Computed values

When a neutral C interstitial in Zr2AuAg (space group P4/mmm) (32-atom cell) is calculated with r2SCAN meta-GGA, the density of states within about 0.4 eV of the Fermi level is 0.943 states/eV per atom. When tetragonal Sc₂NbSi₂ (space group P4/mbm) is calculated with DFT-LDA, the density of states within about 0.4 eV of the Fermi level is 0.846 states/eV per atom. When Ga substituting for Sn (site 2 of 2) in NbMoSn2S8 (space group Pmm2) (1 in 4) is calculated with r²SCAN+rVV10, the substitution energy is 0.40 eV. When an osmium-for-rhenium substitution (OsRe) (site 2 of 3) in monoclinic Cs₄Re₆Se₁₃ (space group C2/c) (1 in 12) is calculated with r2SCAN meta-GGA, the lattice constant a is 10.41 Å, the lattice constant b is 18.29 Å, the lattice constant c is 14.28 Å, the mean distance from the doped site to its 9 nearest neighbours is 2.575 Å and the change in volume per atom is 0.465 %. When the neutral tin self-interstitial (Snᵢ) in tetragonal Y₃Pt₁₂Sn (space group P4/mmm) (32-atom cell) is calculated with r2SCAN meta-GGA, the largest shift of a host atom is 1.008 Å. We ran r2SCAN meta-GGA on a rhenium-for-hafnium substitution (ReHf) in AlB2-type hafnium diboride (space group P6/mmm) (1 in 8) and found that its lattice constant a is 3.119 Å, its lattice constant c is 3.440 Å, its mean distance from the doped site to its 12 nearest neighbours is 2.477 Å and its change in volume per atom is -1.989 %. We ran r2SCAN meta-GGA on Ti2Co2Cu2GaIn (space group P-4m2) and found that its lattice constant a is 4.207 Å, its lattice constant c is 6.085 Å, its density is 8.097 g/cm³, its mean distance to the nearest neighbour is 2.566 Å and its mean distance from In to its 8 nearest neighbours is 2.660 Å. We ran SevenNet-0 (machine-learned potential) on Sc3NiGa3Ge2 (space group P-62m) (remark: without LO-TO splitting) and found that its top optical phonon is 193 cm⁻¹. When monoclinic W₂Mo₂Co (space group Cm) is calculated with PET-OMat-S (machine-learned potential) (remark: without LO-TO splitting), the top optical phonon is 235 cm⁻¹. When a neutral indium antisite on the strontium site (InSr) in tetragonal SrPt₂ZnIn (space group I-4m2) (25-atom cell) is calculated with r2SCAN meta-GGA, the mean outward shift of the defect site's first shell of neighbours is -0.023 Å and the largest shift of a host atom is 0.185 Å. When Na2Fe2OSe2 (space group I4/mmm) is calculated with HSE06 hybrid DFT (remark: doubtful: it includes the strain energy of another functional's geometry), the energy of formation is -1.17 eV per atom. When a scandium-for-uranium substitution (ScU) in cubic uranium dialuminide (UAl₂) (space group Fd-3m) (1 in 8) is calculated with DFT-LDA, the density of states within about 0.4 eV of the Fermi level is 1.799 states/eV per atom, the spin polarisation near the Fermi level is 35.27 %, the net spin moment of the cell is 13.85 μB and the largest spin moment on one atom is 1.700 μB. We ran WC on a neutral S-on-Au antisite in V4AuC2S (space group P-6m2) (32-atom cell) and found that its density of states within about 0.4 eV of the Fermi level is 0.660 states/eV per atom. We ran HSE06 hybrid DFT on trigonal ordered SnSi₀.₅Ge₀.₅Te₃ (space group P31m) and found that its computed band gap is 0.00 eV. When the (010) surface of SrCa3Ge2 (space group Pmc21) (9.0 Å film) is calculated with r²SCAN+D3(BJ)-ATM, the ionization potential is 2.40 eV. We ran GGA-PBEsol on a manganese-for-vanadium substitution (Mn(V)) in cubic VCo₇ (space group Fm-3m) (1 in 4) (remark: doubtful) and found that its density of states within about 0.4 eV of the Fermi level is 1.312 states/eV per atom, its spin polarisation near the Fermi level is -26.96 %, its net spin moment of the cell is 35.85 μB and its largest spin moment on one atom is 2.298 μB. We ran SevenNet-0 (machine-learned potential) on orthorhombic Fe₅Ir (space group Cmmm) and found that its energy of formation is -0.16 eV per atom. We ran GGA-PBEsol on the (11-20) surface of Ba3Au (space group R-3m) (13.8 Å film) and found that its surface energy is 0.44 J/m². We ran optPBE-vdW on a mercury-for-indium substitution (HgIn) (site 2 of 3) in rhombohedral In₇As₄Sb₃ (space group R3) (7.14% Hg) and found that its computed gap between filled and empty levels is 0.000 eV. When TaNbVO6 (space group Cm) is calculated with Hartree-Fock, the net moment is 0.33 μB per atom. When an ultrathin sheet of tetragonal Nb₃Te₂ (space group I4/mmm) (2 layers) is calculated with HSE06+D3(BJ), the density of states within about 0.2 eV of the Fermi level is 0.343 states/eV per atom. When a titanium-for-hafnium substitution (TiHf) (site 1 of 2) in monoclinic Hf₂InTe₄ (space group P2/m) (1 in 8) is calculated with PET-OMAD-S (machine-learned potential), the substitution energy is 0.33 eV. When the monoclinic Sc₃Ir₂Ga₄(110) surface (space group C2/m) (7.8 Å film) is calculated with r²SCAN+SOC, the work function is 4.27 eV. When rhombohedral ScPd₄Ga₂Al (space group R-3m) is calculated with rev-vdW-DF2 (remark: doubtful: it includes the strain energy of another functional's geometry), the energy of formation is -0.76 eV per atom.